r2SCAN ΔSCF on r2SCAN+rVV10 geometries run on 0.25 ML O(fcc)/Pt(111)-(2×2), C atom (in C8H10O2Ru; bonded to 2 H, C and Ru; one of 2 alike) of the adsorbed product of the step Ru(dmbd)(CO)3 → Ru(dmbd)(CO)2* + CO* (dmbd = 2,3-dimethylbutadiene), adsorbate coverage of 0.94 per nm² (remark: its lab check passed, but had no case like this; the program warned about the relaxation's electronic state; the product may have lower forms) finished: C 1s binding energy (referenced to the Fermi level, calibrated to one measured line) = 283.77 eV
r2SCAN molecular dynamics run on Si(100)-(2×1), with one H on each dimer atom, then modified (added HF: 3.4 per nm²), recoil ejection of F from the surface, kick along the outward normal to the F atom, which has 1 F-Si bond to the surface and is outermost, 1.18 nm² cell at 0 K (remark: not checked against measurements; may be off, as the trajectory didn't conserve energy well) finished: estimated final outward KE of escaped F₃Si following a recoil of 5.929 eV = 0.03 eV
HSE06 on r2SCAN geometries run on a-In-Zn-O (cation ratio In:Zn = 1:3), Zn atom (bonded to 4 O; 3.51 Å from the defect) at an O vacancy holding one H (charge -1; as H on metal; the missing O was bonded to 1 In and 3 Zn; nearest metals Zn at 1.9 Å, Zn at 2.1 Å, Zn at 2.1 Å, In at 2.2 Å and Zn at 3.1 Å) (remark: such values missed their lab check; a learned potential made the glass; it may ionize in a larger cell; metals trap two of the electrons, and in HSE06 such forms are almost never as stable as charge +1) finished: QCC C_Q for Zn-67 = 18.2 MHz
rev-vdW-DF2 run on step MoCl₅* + SiI₃* → MoCl₄* + SiClI₃* on the Si-terminated (101̄1) facet of hexagonal MoSi₂ (remark: this method puts whole depositions too far uphill; the surface itself rearranges; an adsorbate has partly split) finished: energy change of the surface reaction, each species adsorbed on its own = 0.87 eV